Within r2SCAN, an As dangling bond (backed by two Ga and one Al) with added Cl near the interface of Al2O3 on As-terminated GaAs(001) (1.0 Å into the GaAs from interface 2, the lower As-terminated (001) face of GaAs against Al2O3) (remark: one site in one model; the site was built around H, so may be tight; a lower structure may be missing; the passivant also bonds to other atoms; not checked against measurements) is found to have a passivation energy referenced to molecular Cl2 (negative = exothermic, EF at mid-gap of GaAs) of -0.68 eV and a passivation energy E_pass (HCl in, 1/2 H2 out, negative = exothermic) at midgap Fermi level of GaAs of 0.29 eV. A complex of a Li interstitial defect and Si at the As position in zinc-blende gallium monoarsenide [F-43m] (charge 0, C3v symmetry, local vibrational mode: the 3rd highest of 4, shared by the defect's Si and Li, 2-fold degenerate) was studied in r2SCAN, where its harmonic isotope shift for ⁷Li → ⁶Li substitution at the defect Li site equals 2.4 1/cm and its ²⁸Si→³⁰Si isotope shift of the harmonic frequency for the defect's Si atom equals -7.9 1/cm. A W atom (bonded to 5 S at 2.37 to 2.40 Å; 2.3 Å from the defect's centre; 3.0 Å into the monolayer WS2 from the other interface) at an S vacancy (charge 0; 1.5 Å into the monolayer WS2 from the interface) in a stack of amorphous HfO2 on monolayer WS2 was studied in PBEsol ΔSCF on HSE06+D3(BJ) geometries (remark: atoms' shifts narrowly missed their lab check; one small model of the interface), where its W 4f core-level shift from the average line within undefected single-layer WS2 equals -0.12 eV, its initial-state part of the W 4f shift (relative to the mean line inside the monolayer WS2 without the defect) equals -0.06 eV and its final-state (screening) part of the W 4f shift (relative to the mean line inside the monolayer WS2 without the defect) equals -0.06 eV. Within DLPNO-CCSD(T)/CBS//B3LYP-D4 plus ωB97M-V/SMD solvation, CH3C(O)OOH + Si(OH)3(SiH2PH2) → CH3COOH + Si(OH)3(OSiH2PH2) (in water) (1 mol dm⁻³ in pure water, undissociated forms, no explicit solvent) (remark: checked against only a few measurements) is found to have a reaction free energy at 25 °C of -560.1 kJ/mol. The band of the antisymmetric C-H stretch of CH3 bonded to Si (the lower in wavenumber of 2 such; one mode per cell) at the reacting site after the step SiMe3(NMe2) → SiMe3* + NMe2* on Si3N4(0001) (β phase, clean surface) (slab model with a cell area of 1.5 nm²) was studied in PBEsol (remark: not checked against measurements; the product may have lower forms; rough, from few k-points), where its infrared intensity per cell, sum of the two in-plane polarizations equals 6.1 km/mol. Be at the Si position in cobalt disilicide [Fm-3m] (chemical potentials bounded by the elemental phases or spontaneous vacancy formation, competing compounds not considered) was studied in RPBE on r2SCAN geometries (remark: not checked against measurements), where its defect formation energy of dissolved Be, Co-rich chemical potentials, bulk Be reference equals 0.31 eV and its defect formation energy of dissolved Be, Si-rich chemical potentials, bulk Be reference equals 0.93 eV. Within r2SCAN, a Zn atom (bonded to 5 O; 3.44 Å from the defect) at an O vacancy holding one H (charge +1; as H on metal; the missing O was bonded to 2 Ga and 1 Zn; nearest metals Ga at 1.9 Å, Ga at 1.9 Å, Zn at 2.3 Å, Zn at 3.6 Å and Zn at 3.7 Å) in amorphous In-Ga-Zn oxide (In:Ga:Zn = 1:4:1) (remark: such values missed their lab check; a learned potential made the glass) is found to have a ⁶⁷Zn C_Q of 24.1 MHz and a quadrupole asymmetry parameter η of 0.39. Within r2SCAN+rVV10, the band of the antisymmetric C-H stretch of CH3 bonded to O (2 modes per cell) at the reacting site before the step OMe* → H2C=O* + H* (earlier: OMe is adsorbed alone) on pristine Ru(0001) (slab model with a cell area of 1.0 nm²) (remark: not checked against measurements) is found to have an IIR per cell (E ⊥ surface) of 0.0 km/mol. Within HSE06, La on Zr's site next to a vacancy of O in monoclinic ZrO2 [P21/c] (in its lowest form at each charge) (remark: not checked against measurements) is found to have a transition level ε(+/0) measured from the VBM of 3.96 eV, a dε(+1/0)/dP, referenced to the VBM of -4 meV/GPa and a shift per unit pressure of the (+1/0) trap depth measured from the conduction band edge, EC − ET of 0 meV/GPa. Within HSE06-D3(BJ)//r2SCAN+rVV10, the reaction O-V(NMe2)3* → O-V(NMe2)(NMeCH2)* + HNMe2 (hydrogen transfer between ligands; following O-H* + V(NMe2)4 → O-V(NMe2)3* + HNMe2; the grafted V is bonded to one O of the surface) on α-cristobalite SiO2(101) with 4.9 single Si-OH groups per nm² (1.63 nm² simulation cell) (remark: not checked against measurements; the initial surface has a lower form; the reference surface isn't in its lowest form) is found to have a reaction energy including product desorption of 1.34 eV and an E_rxn, adsorbed final state, no desorption of 0.42 eV. Within rev-vdW-DF2, the reaction Hf(NH3)Br2* → Hf(NH2)Br2* + H* on Hf/N-terminated HfN(100) (remark: this method puts whole depositions too far uphill) is found to have an energy of reaction with all species adsorbed separately of -1.03 eV. [Ru(C10H13N2O8)(H2O)] in aqueous solution (octahedral, doublet, ligand bound by 2 amine N and 3 carboxyl O, protonated at carboxyl O; ligand, in any protonation state: ethylenediaminetetraacetate) was studied in B3LYP-D4/C-PCM with no outer waters, where its harmonic wavenumber of the highest-frequency mode equals 3776 1/cm. Within r2SCAN+rVV10//rev-vdW-DF2, OOH adsorbed on Ir(111) precovered with 9.7 O per nm² (1.03 nm² cell) (remark: the same calculation in rev-vdW-DF2 missed its lab check on clean surfaces; the layer rearranges into a higher form than its reference, and a lower one may exist; an adsorbed state may be short-lived; the search may have missed a lower arrangement of the layer) is found to have an E_ads − E_ads(clean surface), positive if weaker of 0.38 eV. Within r2SCAN+rVV10, the etch step F2(g) → F (on 1 O) + F (on 1 Ti) (F2 breaking its F-F bond) on bare anatase TiO2(101) (1.16 nm² cell) is found to have a change in outward dipole moment per cell from the initial surface to the adsorbed products of -0.26 e Å. Within PW6B95-D3(BJ)//ωB97X-D3(BJ), the gas-phase protolysis Pt(CH3)2CpI + HI → Pt(CH3)CpI2 + CH4 (remark: the same calculation in ωB97M-V missed its lab check on activation energies) is found to have a TS enthalpy at 298 K relative to separated reactants (singlet pathway, step 2 of 2) of 83.2 kJ/mol. the transition state of the gas-phase silylation MoOF4 + SiHCl3 → MoO(SiCl3)F3 + HF (singlet path) was studied in ωB97X-V, where its Mo···F separation in the bond undergoing cleavage equals 2.13 Å, its Mo-F Mayer bond order (breaking bond) equals 0.40, its H···Si separation in the bond undergoing cleavage equals 1.80 Å, its H-Si Mayer bond order (breaking bond) equals 0.33, its Mo-Si distance (forming bond) equals 2.92 Å and its Mayer bond order of the forming Mo-Si bond equals 0.53. An O atom (bonded to 3 In; 3.62 Å from the defect) at interstitial H (charge -1; as H on metal; nearest metals In at 1.9 Å, In at 2.0 Å, In at 2.9 Å, In at 3.3 Å and In at 3.4 Å) in amorphous-phase In2O3 was studied in LAK on r2SCAN geometries (remark: such values missed their lab check; a learned potential made the glass; the structure isn't a minimum in HSE06; usually not the lowest form at this charge), where its ¹⁷O quadrupole coupling C_Q (eQV_zz/h) equals 4.98 MHz. Within HSE06-D3(BJ)//r2SCAN+rVV10, the etch reaction SnF4(s) + 2 NH3(g) → SnF2(NH2)2(g) + 2 HF(g) of crystalline SnF4 [I4/mmm] (remark: only r2SCAN+rVV10 has a lab check's verdict) is found to have a ΔE_rxn per atom removed (overall reaction) of 2.35 eV. Within RPBE, Mn substituting for Ni at the coincidence interface of NiAl(110) with bcc Ta(110) (one solute atom per 0.70 nm², matched at 2:3 surface cells, rotated by 0°, Ta strained by 0.1% and 0.1%) (remark: the same calculation in r2SCAN missed its lab check; an idealized interface, with no sites tried inside the Ta; the conductor would break within itself first) is found to have a Rice-Wang change in cleavage work per impurity atom (negative when embrittling), impurity left on the NiAl side of the cleaved interface of 0.14 eV. Within LAK on r2SCAN geometries, a Ga atom (bonded to 5 O; 2.99 Å from the defect) at interstitial H (charge -1; as H on metal; nearest metals Ga at 1.6 Å, In at 2.1 Å, Ga at 3.0 Å, Ga at 3.0 Å and Ga at 3.3 Å) in amorphous oxide of In and Ga in the atomic ratio 1:5 (remark: such values missed their lab check; a learned potential made the glass; usually not the lowest form at this charge) is found to have a ⁷¹Ga QCC (C_Q) of 12.2 MHz. Within r2SCAN+rVV10, antiferroelectric orthorhombic (Pbca) Hf0.5Zr0.5O2 doped with nitrogen at 3.12% of the anion sites and compensated by vacancies at 1.56% of the oxygen sites (epitaxially strained to the (001) plane of the polar phase at -2% biaxial strain, in its own lowest-energy orientation, single Hf16Zr16O61N2 SQS) is found to have a mean Bader net atomic charge on hafnium of 2.71 e, a mean Bader net atomic charge on zirconium of 2.68 e, a mean Bader net atomic charge on oxygen of -1.36 e and a mean Bader net atomic charge on nitrogen of -1.71 e. A surface Ti atom (bonded to 5 N, and to C of the adsorbate; 0.1 Å above the adsorbate-free surface's top heavy atom; one of 2 alike) beside the adsorbed product of the step ZnEt* → Zn* + Et* (earlier: ZnEt2 dissociates at its bond to Et) on TiN(100) (clean surface) (0.86 nm⁻² coverage) was studied in r2SCAN+rVV10 (remark: the product may have lower forms), where its minimum Ti–N bond length equals 2.12 Å, its length of the longest titanium–nitrogen bond equals 2.27 Å and its Ti(surface)-C(adsorbate) bond distance equals 2.17 Å. wurtzite Al0.75Sc0.25N with carbon and oxygen impurities occupying 2.08% and 2.08% of the anion sublattice, respectively (σ = 0, Al36Sc12CN46O SQS (one configuration), homogeneous P reversal, wurtzite → h-BN-like → inverted wurtzite) was studied in r2SCAN (remark: the same calculation in r2SCAN+rVV10 missed its lab check; real films switch at far lower fields), where its intrinsic coercive field from the maximum slope of the switching path, forward equals 17.4 MV/cm and its backward-switching intrinsic Ec, from the steepest gradient of the energy–polarization path equals 16.9 MV/cm. The reaction SiH3CH3(g) → SiH3* + CH3* (dissociative adsorption; SiH3 goes to the Sn atom and CH3 to the Ge atom) at the two atoms of one dimer (bare Ge and bare Sn) on otherwise H-terminated Ge(001)-(2×1) (2.56 nm² simulation cell) was studied in RPBE//r2SCAN+rVV10 (remark: r2SCAN+rVV10 missed its lab check on barriers; the saddle covers only part of the step), where its Ea from the adsorbed state equals 1.44 eV and its ΔETS with reactants at infinite separation as reference equals 1.68 eV. Within HSE06, interstitial H near the interface between nitrided SiO2 and the (11-20) face of 4H-SiC (on the a-SiO2 side, 2.1 Å from interface 1, bonds: 1 N at charge +1, 1 Si at charge -1) (remark: one site in one model; its rebonding leaves an atom further out short of a bond; this method missed its lab check) is found to have a Fermi contact term of the C-13 hyperfine interaction on the highest-spin-density atom, charge state 0 of 97.6 MHz. Within r2SCAN, a complex of a H interstitial defect and Si at the In position in zinc-blende indium monophosphide (net charge 0 e) is found to have a P Bader charge averaged over 3 atoms located 2.4 Å from the center of the defect of -1.00 e, an In Bader charge averaged over 3 atoms located 3.1 Å from the center of the defect of 0.84 e, a Bader effective charge of an individual P atom at a distance of 3.6 Å from the defect center of -0.79 e, a P Bader charge averaged over 3 atoms located 3.7 Å from the center of the defect of -0.82 e and an In Bader charge averaged over 6 atoms located 4.4 Å from the center of the defect of 0.82 e. Within r2SCAN+rVV10, the reaction 1/2 H2(g) → H(surface) on GaN (10-10) surface, bare before adsorption, with 12.2 × 10¹⁴ H atoms/cm² adsorbed (in-plane supercell area: 0.99 nm2) (remark: not checked against measurements) is found to have a mean reaction energy between zero coverage and this coverage of -0.95 eV and a mean differential reaction energy over the coverage step from 8.1 per nm² to this coverage of -0.89 eV. Within PBEsol, randomly distributed C interstitials in cobalt monoaluminide [Pm-3m] (concentration of 2.8 per 100 lattice sites, magnetic moments initialized parallel) is found to have a shortest C–C distance of 3.46 Å, a smallest separation between any carbon atom and its nearest aluminum neighbour of 2.03 Å, a smallest separation between any carbon atom and its nearest cobalt neighbour of 1.70 Å, a shortest Al–Al distance of 2.71 Å, a smallest separation between any aluminum atom and its nearest cobalt neighbour of 2.33 Å and a shortest Co–Co distance of 2.60 Å. a single F atom inserted into amorphous Ti37Al27C36 (neglecting quantum-mechanical tunneling, mean for the set of cells) was studied in RPBE + harmonic transition-state theory on rescaled r2SCAN geometries and vibrations (remark: not checked against measurements; a site's energy may be too low, if the glass itself settled; a cell of the glass isn't fully settled; the settled glass's own saddles weren't calculated, which makes the barrier unsure; a most stable site has a host atom moved to another place, and a lower one may have been missed; the glass itself settled at a site, which makes this unsure; for H in metallic glasses such barriers are mostly above the measured ones; a learned potential made the glass; may be off by several orders of magnitude), where its base-10 logarithm of the diffusivity in m²/s at 25 °C equals -30.9 and its base-10 logarithm of the diffusivity in m²/s at 100 °C equals -26.1. Ir on Al's site in α-Al2O3 [R-3c] (charge +3, spin 3/2, about C3 symmetry, nucleus: O with 4 Al at 1.83 to 2.03 Å, 3.48 Å from the atom with the most spin, mean of 3 alike) was studied in HSE06, where its local p-channel spin population (PAW-sphere projection) equals 0.015 electrons. Within PBE0-D3(BJ)//ωB97X-D3(BJ), the process ZrCl3(NiPr2)(g) + e⁻ → ZrCl2(NiPr2)⁺(g, rearranged) + Cl(g) + 2e⁻ (remark: not checked against measurements) is found to have a thermochemical reaction threshold ΔE(0 K) of 11.28 eV. Within PBEsol ΔSCF on r2SCAN+rVV10 geometries, an F atom (bonded to Mo; one of 2 alike) of intact adsorbed MoF6 on MgO(100) (clean surface) (0.71 nm⁻² coverage) (remark: its lab check passed, but had no case like this; a bond of the surface opens; less sure, as electrons probably drifted into a level that the hole pulls down) is found to have a F 1s binding energy (referenced to the vacuum level of the adsorbate-free surface, calibrated to one measured line) of 689.15 eV.